Calculated properties

first intermediate of hydrolysis of the Si-O bond of the SiO2 cluster model Si(OH)2F-OSi(OH)3 in water, 6 further explicit waters, in pure water, associative path; at this point: adduct by B3LYP-D4/C-PCM → Si-O distance (bond to the leaving group) 1.636 Å
N on O's site with added H near the interface of amorphous Al2O3 on amorphous InGaZnO4, 2.7 Å into the amorphous Al2O3 from interface 1 by DFT-HSE06 (remark: one site in one model; the passivant doesn't stay bonded at the defect; its depth differs with its charge; this method missed its lab check) → isotropic N-14 hyperfine coupling of the atom with the most spin (charge state +5) 49.3 MHz
cubic BAs [F-43m], Ni substituting for B (NiB), spin magnetic moments of 3 and 2 μB in charge states 0 and -1, respectively by DD-r2SCAN (remark: the carrier changes its orbital on the way; such barriers missed their lab check, and real ones can be far lower) → Marcus capture barrier (electron capture at charge 0) 1.76 eV, Marcus capture barrier (hole capture at charge -1) 0.39 eV
F⁻-mediated splitting of AlCl2(H2O)-NHAl(OH)2(H2O) (AlN model cluster) at its Al–N bond under aqueous conditions, 3 additional explicit waters, etchant concentration 1 mol/L, via initial coordination of the entering group to the metal by PBE0-D3(BJ)/SMD//B3LYP-D4 (remark: this method missed its lab check; the change with temperature is unreliable; the metal has fewer neighbors than in many solids, so may react far more easily than its film; the metal may hold too few waters; ωB97M-V's barriers on metals are below measured ones; forms with a further bridge, which can be much lower, were left out) → log10 of the Eyring rate per bond in s⁻¹ (80 °C, 1 mol/L of etchant) 5.6
thermal atomic layer deposition of RhSi on Si-terminated MnP-type RhSi(011) (b < a < c) using Rh(acac)3 followed by SiH3Cl, doses: 10 Pa for 2 s then 100 Pa for 10 s, with 5 s purges, acac: acetylacetonate by a mean-field microkinetic model on r2SCAN+rVV10//rev-vdW-DF2 (worse than guessing on published processes) (remark: this model missed its lab check; growth from the precursor alone may be false; the model has no sink for the precursor's carbon, so any that stays limits growth; some by-products' volatility is assumed; no growth of RhSi, with solid SiO2 favoured; that may be false, as this functional puts deposition too far uphill) → net Rh growth per cycle (300 °C) 0.00 atoms/nm², net Si growth per cycle (300 °C) 0.00 atoms/nm²
wurtzite GaN [P63mc], F on N's site next to S on N's site, net spin 1 μB at charge +2 and 0 μB at charge +1 by DD-r2SCAN (remark: one charge is never the lowest (negative U); the pair isn't bound at some charges) → mass-weighted displacement ΔQ between the charge states (+2/+1) 3.64 amu^½ Å, largest displacement of an atom between the charge states (+2/+1) 0.46 Å
aqueous cleavage of the Si-O bond of Si(OH)2-O in the ring Si(OH)2O(SiH2O) (a cluster model of strained SiO2) by HO2⁻ (keeping its O-O bond), 3 added explicit waters, c(etchant) = 1 mol/L, along the associative path by ωB97M-V/C-PCM//B3LYP-D4 (remark: this method missed its lab check; the change with temperature is unreliable; another of the molecules may react from a side branch more easily) → log10 of the Eyring rate per bond in s⁻¹ (80 °C, 1 mol/L of etchant) 7.5
Y2Si2O7 (amorphous), reaction Si-O + NH3 → Si-NH2 + H-O of one molecule with one Si-O bond, lowest of all such bonds tested by r2SCAN on r2SCAN+rVV10 geometries (remark: the same calculation in r2SCAN+rVV10 missed its lab check on reaction energies; a learned potential made the glass; the search is unsure in glasses with a metal) → reaction energy (from the free gas and the empty glass, negative if favourable) 0.30 eV
HCN* decomposition into CN* and H* on iridium (111) precovered with 6.8 CN nm⁻², lateral cell area: 1.03 nm² by optB88-vdW//rev-vdW-DF2 (remark: the same calculation in rev-vdW-DF2 missed its lab check on clean surfaces' barriers; the barrier may be too high, as the path starts above the reactants' lowest state; the layer rearranges into a higher form than its reference, and a lower one may exist; the search may have missed a lower arrangement of the layer) → activation barrier from the adsorbed reactant 1.87 eV, energy of the transition state relative to the gas-phase reactant 0.39 eV, energy of the transition state less that on the clean surface, both relative to the gas 0.57 eV
a-InGaZnO (In:Ga:Zn = 3:2:1), Ga atom (bonded to 4 O; 2.96 Å from the defect) at an O vacancy with one H 2.8 Å away (charge -1; as H on metal; the missing O was bonded to 4 In; the metals nearest to the vacant site are In at 1.7 Å, In at 2.0 Å, In at 2.2 Å, In at 2.4 Å and Ga at 3.4 Å) by DFT-r2SCAN (remark: not checked against measurements; a learned potential made the glass; it may ionize in a larger cell; metals trap two of the electrons, and in HSE06 such forms are almost never as stable as charge +1; without the cell's charged background, about 0.2 eV higher per unit of positive charge; with the core hole its sign may differ) → initial-state Ga 1s binding-energy shift (relative to its element's mean in the defect-free film) -0.16 eV, initial-state Ga 1s binding-energy shift (relative to the same atom without the defect) -0.14 eV
Si(100)-(2×1) with coadsorbed NH2 and H (one pair per dimer, all NH2 along one edge of the dimer row), band of the Hf-N stretch of N bonded to two C and Hf (mixed with the rock of CH3 bonded to C; rock of CH3 bonded to N; the higher in wavenumber of 2 such; 2 modes per cell) at the reacting site after the step N-H* + Hf(NEtMe)4 → N-Hf(NEtMe)3* + HNEtMe, A_cell = 1.2 nm² by r2SCAN+rVV10 (remark: the product may have lower forms) → harmonic wavenumber (intensity-weighted mean) 564 cm-1, harmonic wavenumber with D in place of H 488 cm-1
wurtzite ZnO (10-10) slab model (space group P63mc, 6 cation layers, no substrate), (2×1) surface supercell, unpassivated, 1 Ga_Zn + 1 N_O per 34 Å², dopants in the top cation layer by r2SCAN+rVV10 (remark: not checked against measurements) → solution energy (taking up β-Ga2O3 and NH3 and giving off wurtzite ZnO and H2O) 0.826 eV per Ga, change on doping in the vacuum-level step (face near the dopants minus far face) -0.33 eV
amorphous Ga-Zn mixed oxide with a molar Ga-to-Zn ratio of 1:5, O atom (bonded to 1 Ga and 3 Zn at 1.84 to 2.22 Å), quenched structure 6, no defects by LAK on r2SCAN geometries (remark: such values missed their lab check; a learned potential made the glass) → quadrupole coupling C_Q of ¹⁷O 1.31 MHz
product complex of the gas-phase ligand exchange Hf(N(CH3)2)4 + SiH(CH3)3 → HfH(N(CH3)2)3 + Si(CH3)3(N(CH3)2), spin multiplicity 1 by ωB97X-D3(BJ) → Hf-N distance (bond that the reaction breaks) 2.42 Å, Hf-N Mayer bond order (bond that the reaction breaks) 0.29, Si-H distance (bond that the reaction breaks) 2.89 Å, Si-H Mayer bond order (bond that the reaction breaks) 0.03, Hf-H distance (bond that the reaction forms) 1.90 Å, Hf-H Mayer bond order (bond that the reaction forms) 0.94
gas-phase fragmentation Co(allyl)(CO)2 → Co(CO)2 + allyl by CCSD(T)//ωB97X-D3(BJ) (remark: not checked against measurements; some of this molecule's thresholds have a large triples correction) → bond dissociation energy at 0 K 3.09 eV
aqueous cleavage of the Si-Si bond of SiF3-SiH2CH3 (a cluster model of carbon-doped silicon) by water, 3 additional explicit water molecules, pure water, associative mechanism by PBE0-D3(BJ)/SMD//B3LYP-D4 (remark: this method missed its lab check; a lower path may exist) → Gibbs energy barrier at 25 °C (largest rise from the reactants or any minimum reached first) 127.7 kJ/mol, log10 of the Eyring rate per bond in s⁻¹ (25 °C, in pure water) -9.6
reaction RuCp2* → Ru(Cp)* + (Cp)* on Al/Ru-terminated RuAl(110) by RPBE//rev-vdW-DF2 (remark: the path may rise further; only an estimate, as no saddle converged; the reactant is unbound in this method, so this means little) → activation barrier from the adsorbed reactant 2.25 eV
In on Ta's site in amorphous Ta4N, mean over sites by PBEsol on r2SCAN geometries (remark: not checked against measurements; a learned potential made the glass; only 2 sites gave a value; sites were chosen for an easy hop of the host's atom) → binding energy to a neighbouring Ta vacancy (positive if they attract) 0.13 eV, barrier to hop into a neighbouring Ta vacancy 0.75 eV, activation energy of the vacancy hop relative to Ta's own (barrier difference less binding) -0.39 eV
Al diffusion along the coincidence interface of Rh(111) with O-terminated α-quartz SiO2(0001), matched at 13:4 surface cells, rotated by 13.9°, SiO2 strained by -1.5% and -1.5% by RPBE (remark: the same calculation in r2SCAN missed its lab check; an idealized interface; metastable, as the host can rebuild around the defect) → activation energy including any defect formation (along [-101]) 2.57 eV, activation energy including any defect formation (along [1-21]) 2.57 eV, activation energy in the easiest direction minus the bulk's -0.64 eV, activation energy in the easiest direction minus the bulk's, plus the segregation energy -3.20 eV
cubic BN [F-43m], complex formed by Mg substituting for B and C substituting for B (MgB–CB), lowest-energy configuration for each charge state by DFT-r2SCAN (remark: not checked against measurements) → relaxation volume (charge 0) 8.7 Å³, slope of the formation energy with tensile biaxial strain in the (001) plane (charge 0, minimum over orientations) -361 meV/%, slope of the formation energy with tensile biaxial strain in the (001) plane (charge 0, maximum over orientations) -321 meV/%, slope of the formation energy with tensile strain under uniaxial stress along [110] (charge 0, minimum over orientations) -198 meV/%, slope of the formation energy with tensile strain under uniaxial stress along [110] (charge 0, maximum over orientations) -156 meV/%
cubic In2O3 [Ia-3], cubic bixbyite under relaxed (011)[100] shear by RPBE → true shear stress (at 1.4% shear strain) 0.74 GPa, true shear stress (at 3.5% shear strain) 1.83 GPa, true shear stress (at 7% shear strain) 3.62 GPa, true shear stress (at 10.5% shear strain) 5.31 GPa, true shear stress (at 14% shear strain) 6.84 GPa, true shear stress (at 17.5% shear strain) 8.07 GPa
missing C atom near the Al2O3/4H-SiC(0001) interface, z = 5.9 Å on the 4H-SiC side of interface 2 (C-face (000-1) 4H-SiC against Al2O3), bonded to 4 Si atoms by DFT-r2SCAN (remark: one site in one model; shallow levels aren't counted) → stable charge with the Fermi level at the VBM of 4H-SiC 2 e, stable charge with the Fermi level at the CBM of 4H-SiC -2 e
monoclinic HfO2 [P2_1/c], complex formed by La substituting for Hf and C substituting for O (LaHf–CO), charge +2, spin 1/2, on the O site with 3 Hf at a mean 2.08 Å, about C1 symmetry, nucleus: O with 3 Hf at 2.05 to 2.21 Å and 1 La at 2.44 Å, 2.94 Å from the atom with the most spin by PBEsol on HSE06 geometries → isotropic ¹⁷O hyperfine coupling a -6.28 MHz, axial ¹⁷O hyperfine coupling b (A∥ = a + 2b) -3.34 MHz, quadrupole coupling eQVzz/h of ¹⁷O 0.64 MHz, net spin on the atom (in its Voronoi cell) 0.030 electrons
SiO2 on the basal planes of 4H-SiC, C atom (bonded to 3 C at 1.52 to 1.56 Å; 0.5 Å from the defect's centre; 5.7 Å into the 4H-SiC from the interface at the Si face (0001) of 4H-SiC) at a Si vacancy (charge +1; spin moment 1 μB; 5.8 Å into the 4H-SiC from the interface at the Si face (0001) of 4H-SiC) in a stack by r2SCAN ΔSCF on HSE06 geometries (remark: atoms' shifts narrowly missed their lab check; one small model of the interface; the mean of any spin-split line; atoms move off their sites) → core-level C 1s binding-energy shift (relative to the same atom without the defect) 2.38 eV